Calculated properties

Formula, Space group, Case, Functional, Remark, Result
silver titanium sulfide Ag₅TiS₄, P2/c, -, r²SCAN+rVV10, -, density 6.18 g cm⁻³; cohesive energy Ec 3.75 eV per atom; electronic density of states at the Fermi level N(EF) 0.17 per eV per atom
niobium palladium sulfide NbPdS₃, Pmc2₁, -, r²SCAN+rVV10, -, net magnetic moment μ 0.0 μ_B/atom
Ni₂·H₂O, Pma2, -, r²SCAN+rVV10, -, calculated E_gap 0.0 eV
cobalt nickel germanide CoNiGe, P6₃/mmc, -, r²SCAN, -, mean atomic volume 12 Å^3/atom
strontium copper oxide SrCu₃O₃, P1, -, r²SCAN, -, density 5.46 g cm⁻³; E_compound − E_competing phases 100 meV per atom; cohesive energy Ec 4.37 eV per atom
Na2AgCr2O8, P-1, -, r²SCAN+U, -, modulus of rigidity 19 GPa; Young's modulus 49 GPa
barium cobalt gallium nitride BaCoGaN₂, P2₁, -, r²SCAN, -, mean atomic volume 18 Å^3/atom
rubidium potassium sodium antimonide RbK₂Na₆Sb₃, P3̄m1, (101̄3) facet, r²SCAN, -, surface energy per unit area 0.4 J/m²
intermetallic Ti₅Fe₆Ga(001), Cmmm, ISPIN = 1, r²SCAN, -, surface energy per unit area 3.0 J/m²
Cu₃Te₄Cl₄, Fddd, -, optB86b-vdW, -, density 5.02 g cm⁻³; E_compound − E_competing phases 4 meV per atom
lanthanum molybdenum nitride LaMo₃N₅, P4/mmm, -, r²SCAN, -, ΔEf -0.8 eV per atom
beryllium aluminum oxide Be₁₅Al₄O₂₁, P31m, (112̄0) facet, r²SCAN, -, surface energy per unit area 1.4 J/m²
Co₂GeSi(101̄), P2₁, ISPIN = 1, r²SCAN, -, surface energy per unit area 1.7 J/m²
indium tin antimonide InSn₃Sb, Cm, -, r²SCAN+rVV10, -, bulk modulus 44 GPa
lanthanum scandium cobalt carbide LaScCo₂C₂, P2₁, -, GGA-PBEsol, -, density 6.86 g cm⁻³; electronic density of states at the Fermi level N(EF) 0.52 per eV per atom
nickel iron oxide NiFe₂O₄, Ima2, -, r²SCAN+U, -, calculated minimum vertical gap between the valence and conduction bands 2.24 eV
MnFeCo2Al3, I4mm, -, r²SCAN, -, spin-spiral energy gain over the lowest collinear state 0.0 meV per magnetic atom; twist rate of the spin spiral 0 ° per nm; angular deviation δθ from collinearity for the nearest twisted spin pair in the magnetic spiral 0.00 °
aluminum titanium nitride AlTiN, R3m, -, r²SCAN, the magnetic order is undecided, net magnetic moment μ 0.0 μ_B/atom
silver manganese aluminum telluride AgMn₂AlTe₄, I4̄2m, (102) facet, r²SCAN+rVV10, -, surface energy per unit area 0.5 J/m²
C₃N, C2/m, -, r²SCAN+rVV10, -, net magnetic moment μ 0.0 μ_B/atom
iron oxide Fe₃O₄, P2/m, -, r²SCAN+U, -, calculated minimum vertical gap between the valence and conduction bands 1.07 eV
ZnGe₂P₂, P2, -, r²SCAN+rVV10, -, ΔEf -0.2 eV per atom
iridium tungsten oxide Ir₂WO₆, P321, -, B3LYP, -, net magnetic moment μ 0.0 μ_B/atom
TiMoO₄F₂, Pc, -, r²SCAN+rVV10, -, ΔEf -2.8 eV per atom